Relaxed structures from a DFT study of Pt on Si's site at the 90° Shockley partial in Si (Fd-3m)

They can include metastable forms and reference structures, such as a clean host or a free molecule. Learned potentials proposed many of the starting structures, and made any amorphous part.

The defect in the dipole's cell (PtSi575), relaxed in r2SCAN:
576
Lattice="18.8433 -18.9121 -0.0004 21.0148 18.9121 -0.0003 0 0 15.3992" pbc="T T T"
Si 16.455 -12.988 0.047
Si 23.084 -12.987 0.046
Si 18.671 -12.2 0.04
Si 25.256 -12.15 0.039
Si 11.934 -9.843 0.031
Si 18.64 -9.839 -0.001
Si 14.172 -9.043 0
Si 9.705 -5.787 0.048
Si 30.731 5.809 0.039
Si 32.958 6.673 0.046
Si 26.26 9.045 0.003
Si 21.787 9.849 -0.002
Si 28.495 9.855 0.033
Si 15.164 12.174 0.033
Si 21.753 12.209 0.038
Si 17.339 13.002 0.038
Si 23.969 12.995 0.048
Si 21.006 -16.15 0.101
Si 16.552 -15.349 0.088
Si 7.474 -6.657 0.052
Si 9.694 -3.37 0.069
Si 31.803 -2.881 0.071
Si 5.065 -2.748 0.109
Si 35.354 2.757 0.099
Si 8.646 2.9 0.129
Si 30.755 3.402 0.053
Si 4.339 3.571 0.102
Si 17.238 15.354 0.089
Si 23.869 15.356 0.091
Si 19.414 16.162 0.097
Si 37.929 -0.394 0.188
Si 2.477 0.404 0.191
Si 35.661 0.398 0.241
Si 31.331 -0.601 0.297
Si 4.735 -0.392 0.26
Si 9.088 0.621 0.533
Si 11.359 0.631 1.425
Pt 29.274 -0.434 1.572
Si 15.747 -0.393 1.692
Si 24.709 0.385 1.702
Si 13.149 -3.471 1.825
Si 19.902 -3.54 1.83
Si 26.475 -3.523 1.838
Si 15.45 -2.739 1.82
Si 22.139 -2.736 1.823
Si 28.662 -2.704 1.839
Si 22.434 -0.388 1.754
Si 18.011 0.395 1.755
Si 18.288 2.745 1.816
Si 24.986 2.732 1.824
Si 11.776 2.913 1.785
Si 27.291 3.449 1.836
Si 20.526 3.548 1.829
Si 13.99 3.601 1.803
Si 14.052 5.94 1.843
Si 15.292 -9.839 1.929
Si 21.954 -9.833 1.92
Si 28.518 -9.79 1.868
Si 17.524 -9.054 1.918
Si 24.152 -9.017 1.912
Si 30.724 -6.768 1.859
Si 17.559 -6.69 1.877
Si 24.18 -6.667 1.875
Si 13.084 -5.852 1.88
Si 19.792 -5.899 1.87
Si 26.392 -5.882 1.859
Si 27.349 5.838 1.886
Si 20.633 5.907 1.868
Si 16.259 6.706 1.865
Si 22.867 6.695 1.878
Si 9.684 6.804 1.862
Si 16.28 9.05 1.905
Si 22.9 9.059 1.918
Si 11.897 9.824 1.865
Si 25.133 9.84 1.93
Si 18.476 9.855 1.915
Si 17.693 -16.14 2.02
Si 19.891 -15.346 2.017
Si 13.087 -13.02 1.978
Si 19.788 -12.989 1.971
Si 15.315 -12.211 1.966
Si 21.987 -12.19 1.964
Si 10.814 -9.026 1.958
Si 10.827 -6.62 1.96
Si 32.903 -5.965 1.958
Si 6.318 -5.887 1.982
Si 32.837 -3.632 2.019
Si 6.244 -3.514 2.02
Si 34.974 -2.762 2.021
Si 8.464 -2.648 2.03
Si 31.944 2.66 2.013
Si 5.437 2.77 2.037
Si 34.172 3.518 2.011
Si 7.566 3.664 2.042
Si 7.507 5.996 1.97
Si 29.6 6.623 1.956
Si 29.611 9.03 1.958
Si 18.439 12.209 1.958
Si 25.107 12.213 1.967
Si 20.637 13.002 1.968
Si 20.531 15.358 2.013
Si 22.728 16.151 2.023
Si 1.404 -0.4 2.107
Si 39.008 0.41 2.101
Si 34.537 -0.429 2.162
Si 5.803 0.423 2.209
Si 32.194 0.298 2.292
Si 8.084 -0.309 2.392
Si 12.375 -0.302 3.419
Si 27.945 0.177 3.466
Si 14.67 0.409 3.591
Si 29.632 -3.705 3.744
Si 25.392 -2.751 3.748
Si 12.024 -2.644 3.741
Si 19.089 -0.399 3.685
Si 25.673 -0.412 3.663
Si 21.348 0.405 3.687
Si 28.386 2.569 3.741
Si 14.998 2.753 3.719
Si 21.614 2.756 3.75
Si 17.222 3.54 3.744
Si 10.773 3.762 3.736
Si 18.635 -9.844 3.848
Si 25.226 -9.817 3.84
Si 14.166 -9.05 3.849
Si 20.849 -9.051 3.84
Si 27.423 -9.041 3.795
Si 14.196 -6.668 3.809
Si 20.878 -6.695 3.8
Si 27.424 -6.718 3.782
Si 29.635 -6.024 3.769
Si 16.451 -5.901 3.797
Si 23.089 -5.893 3.795
Si 16.552 -3.537 3.752
Si 23.182 -3.542 3.759
Si 18.814 -2.75 3.751
Si 23.879 3.539 3.752
Si 17.325 5.897 3.784
Si 23.975 5.902 3.797
Si 10.779 6.068 3.774
Si 12.997 6.748 3.772
Si 19.54 6.698 3.796
Si 26.231 6.663 3.81
Si 12.998 9.07 3.79
Si 19.571 9.057 3.835
Si 15.195 9.842 3.831
Si 21.787 9.849 3.846
Si 21.006 -16.151 3.95
Si 16.548 -15.352 3.936
Si 16.452 -12.992 3.896
Si 23.083 -12.988 3.895
Si 18.668 -12.204 3.889
Si 25.255 -12.153 3.888
Si 11.926 -9.854 3.881
Si 7.475 -6.657 3.901
Si 9.705 -5.787 3.897
Si 9.695 -3.37 3.918
Si 35.349 2.756 3.945
Si 30.708 3.357 3.908
Si 30.71 5.78 3.893
Si 32.942 6.656 3.898
Si 26.258 9.047 3.85
Si 28.495 9.855 3.882
Si 15.161 12.177 3.875
Si 21.753 12.209 3.886
Si 17.336 13.004 3.886
Si 23.969 12.995 3.896
Si 17.234 15.357 3.939
Si 23.869 15.356 3.939
Si 19.412 16.162 3.942
Si 31.767 -2.869 3.97
Si 5.065 -2.748 3.957
Si 37.912 -0.395 4.015
Si 2.477 0.403 4.038
Si 8.648 2.9 3.979
Si 4.339 3.57 3.951
Si 4.735 -0.392 4.109
Si 35.635 0.394 4.06
Si 31.258 -0.601 4.347
Si 9.091 0.621 4.383
Si 29.013 -0.621 5.335
Si 11.362 0.631 5.274
Si 15.746 -0.392 5.542
Si 22.385 -0.387 5.63
Si 18.01 0.395 5.605
Si 24.629 0.407 5.593
Si 11.777 2.914 5.634
Si 28.52 -9.792 5.717
Si 30.733 -6.769 5.706
Si 17.557 -6.691 5.728
Si 24.159 -6.696 5.723
Si 13.084 -5.853 5.729
Si 19.789 -5.901 5.721
Si 26.364 -5.925 5.705
Si 26.423 -3.59 5.671
Si 13.148 -3.472 5.674
Si 19.893 -3.542 5.685
Si 28.637 -2.905 5.669
Si 15.449 -2.739 5.67
Si 22.126 -2.737 5.68
Si 18.288 2.744 5.666
Si 24.966 2.747 5.683
Si 20.525 3.548 5.678
Si 27.274 3.453 5.673
Si 13.991 3.6 5.653
Si 27.34 5.842 5.727
Si 14.052 5.94 5.692
Si 20.632 5.907 5.717
Si 16.26 6.705 5.713
Si 22.867 6.695 5.726
Si 9.686 6.803 5.711
Si 11.9 9.823 5.711
Si 13.09 -13.017 5.827
Si 19.784 -12.994 5.82
Si 15.316 -12.209 5.815
Si 21.981 -12.199 5.814
Si 15.293 -9.838 5.779
Si 21.944 -9.845 5.77
Si 17.524 -9.054 5.768
Si 10.812 -9.027 5.807
Si 24.14 -9.038 5.761
Si 10.826 -6.621 5.81
Si 32.915 -5.973 5.807
Si 6.318 -5.887 5.831
Si 7.507 5.996 5.819
Si 29.594 6.622 5.806
Si 29.608 9.029 5.807
Si 16.28 9.05 5.751
Si 22.899 9.059 5.766
Si 25.131 9.842 5.778
Si 18.477 9.854 5.764
Si 18.438 12.208 5.805
Si 25.107 12.214 5.815
Si 20.637 13.002 5.816
Si 17.689 -16.144 5.867
Si 19.888 -15.35 5.866
Si 32.854 -3.641 5.874
Si 6.244 -3.514 5.869
Si 34.984 -2.756 5.875
Si 8.465 -2.648 5.879
Si 1.396 -0.402 5.949
Si 38.995 0.406 5.936
Si 31.953 2.661 5.865
Si 5.438 2.77 5.886
Si 34.175 3.524 5.86
Si 7.566 3.664 5.891
Si 20.531 15.359 5.859
Si 22.729 16.15 5.87
Si 34.602 -0.411 6.029
Si 5.805 0.423 6.056
Si 8.085 -0.31 6.241
Si 32.319 0.322 6.188
Si 12.377 -0.301 7.271
Si 28.024 0.312 7.31
Si 14.673 0.41 7.445
Si 19.072 -0.398 7.546
Si 25.736 -0.398 7.472
Si 27.42 -9.05 7.646
Si 27.423 -6.732 7.63
Si 29.643 -6.059 7.631
Si 16.45 -5.9 7.648
Si 23.095 -5.887 7.643
Si 29.651 -3.758 7.603
Si 16.549 -3.537 7.604
Si 23.197 -3.532 7.606
Si 18.809 -2.75 7.605
Si 25.418 -2.742 7.587
Si 12.025 -2.643 7.592
Si 21.32 0.411 7.557
Si 28.394 2.652 7.601
Si 14.998 2.755 7.571
Si 21.606 2.76 7.605
Si 17.223 3.539 7.595
Si 23.868 3.55 7.611
Si 10.773 3.761 7.585
Si 17.325 5.896 7.634
Si 10.779 6.067 7.624
Si 12.997 6.748 7.62
Si 19.541 6.697 7.647
Si 12.999 9.07 7.639
Si 16.455 -12.988 7.745
Si 23.081 -12.992 7.745
Si 18.67 -12.201 7.739
Si 25.254 -12.158 7.738
Si 11.929 -9.849 7.731
Si 18.637 -9.841 7.698
Si 25.224 -9.825 7.69
Si 14.168 -9.047 7.699
Si 20.851 -9.048 7.69
Si 14.196 -6.666 7.659
Si 20.882 -6.69 7.651
Si 9.705 -5.787 7.746
Si 30.717 5.795 7.743
Si 23.97 5.91 7.651
Si 26.227 6.667 7.658
Si 32.948 6.664 7.747
Si 26.257 9.05 7.698
Si 19.571 9.056 7.685
Si 15.199 9.837 7.681
Si 21.787 9.847 7.696
Si 28.494 9.856 7.731
Si 15.169 12.17 7.724
Si 21.753 12.208 7.735
Si 17.342 13.002 7.736
Si 23.969 12.993 7.747
Si 21.005 -16.152 7.798
Si 16.554 -15.348 7.785
Si 7.474 -6.656 7.751
Si 9.695 -3.37 7.768
Si 31.776 -2.888 7.813
Si 5.066 -2.749 7.805
Si 35.357 2.759 7.795
Si 8.646 2.9 7.828
Si 30.726 3.379 7.758
Si 4.338 3.568 7.8
Si 17.244 15.355 7.787
Si 23.87 15.355 7.788
Si 19.42 16.161 7.793
Si 37.94 -0.393 7.876
Si 2.476 0.402 7.88
Si 35.682 0.402 7.927
Si 4.734 -0.393 7.953
Si 31.326 -0.608 8.188
Si 9.089 0.621 8.233
Si 29.071 -0.621 9.132
Si 11.359 0.632 9.124
Si 15.746 -0.392 9.399
Si 24.672 0.406 9.418
Si 26.435 -3.586 9.515
Si 13.148 -3.47 9.526
Si 19.899 -3.54 9.533
Si 28.651 -2.9 9.498
Si 15.449 -2.738 9.523
Si 22.135 -2.734 9.527
Si 22.412 -0.385 9.468
Si 18.01 0.397 9.469
Si 18.287 2.746 9.52
Si 24.974 2.75 9.527
Si 11.775 2.914 9.485
Si 20.525 3.549 9.536
Si 27.274 3.487 9.53
Si 13.989 3.604 9.504
Si 14.05 5.945 9.545
Si 15.295 -9.836 9.628
Si 21.947 -9.843 9.619
Si 28.52 -9.797 9.568
Si 17.526 -9.052 9.618
Si 24.142 -9.036 9.61
Si 30.74 -6.788 9.566
Si 17.559 -6.689 9.577
Si 24.165 -6.693 9.571
Si 13.085 -5.851 9.58
Si 19.791 -5.899 9.571
Si 26.37 -5.924 9.55
Si 20.633 5.908 9.571
Si 27.339 5.863 9.582
Si 16.259 6.703 9.563
Si 22.867 6.697 9.583
Si 9.685 6.799 9.562
Si 16.281 9.046 9.601
Si 22.899 9.06 9.62
Si 11.904 9.81 9.568
Si 25.133 9.836 9.632
Si 18.478 9.852 9.614
Si 17.696 -16.141 9.717
Si 19.892 -15.348 9.715
Si 13.093 -13.014 9.676
Si 19.787 -12.992 9.67
Si 15.32 -12.207 9.664
Si 21.984 -12.197 9.663
Si 10.814 -9.023 9.657
Si 10.827 -6.618 9.66
Si 32.92 -5.985 9.656
Si 6.317 -5.887 9.681
Si 32.866 -3.655 9.717
Si 6.242 -3.514 9.719
Si 34.993 -2.759 9.721
Si 8.463 -2.648 9.729
Si 31.963 2.661 9.713
Si 5.435 2.769 9.736
Si 34.183 3.527 9.708
Si 7.565 3.661 9.741
Si 7.506 5.993 9.669
Si 29.597 6.631 9.656
Si 29.61 9.035 9.657
Si 18.442 12.206 9.655
Si 25.107 12.211 9.668
Si 20.64 13 9.666
Si 20.537 15.356 9.71
Si 22.733 16.149 9.72
Si 1.414 -0.401 9.801
Si 39.025 0.411 9.789
Si 34.628 -0.411 9.877
Si 5.798 0.421 9.907
Si 32.349 0.32 10.037
Si 8.081 -0.309 10.091
Si 12.372 -0.301 11.12
Si 28.059 0.321 11.108
Si 25.77 -0.395 11.307
Si 14.666 0.41 11.294
Si 29.659 -3.743 11.445
Si 25.431 -2.738 11.431
Si 12.023 -2.643 11.442
Si 19.1 -0.398 11.399
Si 21.365 0.405 11.413
Si 28.407 2.656 11.439
Si 14.996 2.755 11.42
Si 17.22 3.542 11.447
Si 10.772 3.762 11.436
Si 18.64 -9.838 11.548
Si 25.225 -9.823 11.54
Si 14.171 -9.044 11.549
Si 20.855 -9.045 11.539
Si 27.422 -9.047 11.495
Si 14.199 -6.663 11.509
Si 20.886 -6.687 11.5
Si 27.427 -6.728 11.478
Si 29.644 -6.047 11.478
Si 16.454 -5.898 11.498
Si 23.101 -5.883 11.491
Si 16.555 -3.535 11.454
Si 23.208 -3.527 11.453
Si 18.818 -2.748 11.456
Si 21.617 2.757 11.457
Si 23.881 3.54 11.465
Si 17.323 5.899 11.486
Si 23.976 5.903 11.504
Si 10.778 6.068 11.477
Si 19.539 6.699 11.498
Si 26.233 6.66 11.521
Si 12.994 6.752 11.478
Si 12.996 9.075 11.503
Si 19.571 9.058 11.536
Si 15.2 9.831 11.531
Si 21.787 9.849 11.549
Si 16.56 -15.344 11.635
Si 16.46 -12.985 11.595
Si 23.082 -12.991 11.595
Si 18.674 -12.198 11.589
Si 25.254 -12.156 11.588
Si 11.932 -9.845 11.581
Si 7.474 -6.655 11.601
Si 9.704 -5.786 11.597
Si 9.693 -3.369 11.618
Si 35.366 2.763 11.643
Si 30.735 3.387 11.602
Si 30.722 5.801 11.589
Si 32.953 6.669 11.596
Si 26.259 9.046 11.557
Si 28.495 9.857 11.582
Si 15.172 12.161 11.574
Si 21.753 12.21 11.588
Si 17.344 12.998 11.586
Si 23.969 12.994 11.598
Si 17.25 15.35 11.634
Si 23.869 15.355 11.641
Si 19.425 16.16 11.641
Si 21.005 -16.152 11.65
Si 31.793 -2.894 11.652
Si 5.065 -2.748 11.658
Si 37.963 -0.393 11.718
Si 2.474 0.402 11.74
Si 8.646 2.9 11.679
Si 4.338 3.568 11.651
Si 4.733 -0.392 11.81
Si 35.717 0.409 11.764
Si 31.358 -0.611 12.018
Si 9.086 0.621 12.083
Si 29.104 -0.602 12.937
Si 11.357 0.631 12.975
Si 15.745 -0.392 13.242
Si 28.659 -2.878 13.34
Si 22.464 -0.389 13.332
Si 18.009 0.396 13.308
Si 24.754 0.389 13.293
Si 11.774 2.913 13.335
Si 28.518 -9.788 13.421
Si 30.725 -6.751 13.431
Si 17.564 -6.686 13.428
Si 24.168 -6.688 13.42
Si 13.085 -5.851 13.429
Si 19.798 -5.896 13.421
Si 26.373 -5.917 13.396
Si 26.445 -3.579 13.361
Si 13.148 -3.47 13.374
Si 19.91 -3.537 13.384
Si 15.449 -2.738 13.37
Si 22.15 -2.733 13.378
Si 18.288 2.746 13.367
Si 24.991 2.738 13.384
Si 27.295 3.444 13.393
Si 20.526 3.549 13.382
Si 13.989 3.601 13.354
Si 27.353 5.838 13.444
Si 14.051 5.94 13.395
Si 20.633 5.908 13.419
Si 16.258 6.706 13.416
Si 22.867 6.696 13.431
Si 9.685 6.806 13.414
Si 11.895 9.837 13.428
Si 13.1 -13.007 13.525
Si 19.786 -12.992 13.521
Si 15.325 -12.202 13.514
Si 21.984 -12.196 13.514
Si 15.299 -9.832 13.478
Si 21.948 -9.841 13.469
Si 10.815 -9.023 13.507
Si 17.53 -9.049 13.468
Si 24.144 -9.032 13.46
Si 10.827 -6.618 13.509
Si 32.922 -5.992 13.502
Si 6.317 -5.887 13.532
Si 7.507 5.997 13.52
Si 29.602 6.63 13.506
Si 29.611 9.035 13.506
Si 16.28 9.05 13.456
Si 22.899 9.059 13.469
Si 25.132 9.84 13.483
Si 18.477 9.854 13.466
Si 18.44 12.208 13.508
Si 25.107 12.213 13.518
Si 20.638 13.003 13.518
Si 17.693 -16.142 13.57
Si 19.89 -15.348 13.567
Si 32.873 -3.669 13.556
Si 6.243 -3.514 13.57
Si 34.996 -2.763 13.564
Si 8.464 -2.648 13.58
Si 31.976 2.676 13.553
Si 5.437 2.771 13.587
Si 34.192 3.536 13.556
Si 7.566 3.665 13.592
Si 20.532 15.359 13.564
Si 22.73 16.151 13.573
Si 1.403 -0.401 13.66
Si 34.665 -0.411 13.699
Si 39.006 0.408 13.654
Si 32.414 0.344 13.833
Si 5.802 0.423 13.759
Si 8.083 -0.31 13.942
Si 12.374 -0.302 14.969
Si 28.256 0.241 15.011
Si 14.669 0.409 15.142
Si 19.09 -0.399 15.236
Si 25.881 -0.423 15.192
Si 21.35 0.405 15.241
Si 27.422 -9.032 15.348
Si 27.424 -6.707 15.333
Si 29.624 -5.983 15.347
Si 16.454 -5.898 15.346
Si 23.106 -5.882 15.342
Si 29.635 -3.652 15.33
Si 16.553 -3.535 15.301
Si 23.217 -3.527 15.306
Si 18.815 -2.749 15.301
Si 25.446 -2.744 15.288
Si 12.024 -2.644 15.291
Si 28.459 2.633 15.325
Si 14.998 2.753 15.27
Si 21.616 2.757 15.302
Si 17.221 3.541 15.295
Si 23.88 3.539 15.309
Si 10.772 3.762 15.286
Si 17.324 5.897 15.335
Si 23.976 5.902 15.35
Si 10.778 6.068 15.325
Si 12.995 6.748 15.323
Si 19.54 6.699 15.347
Si 12.997 9.07 15.344
Si 25.228 -9.814 15.391
Si 20.855 -9.045 15.39
Si 14.199 -6.663 15.358
Si 20.89 -6.686 15.351
Si 26.233 6.659 15.366
Si 19.571 9.057 15.386
Si 15.196 9.84 15.386
